Simulation summary

1. chromium aluminium carbide MAX phase in P6_3/mmc: r2SCAN C spin moment 0.10 μ_B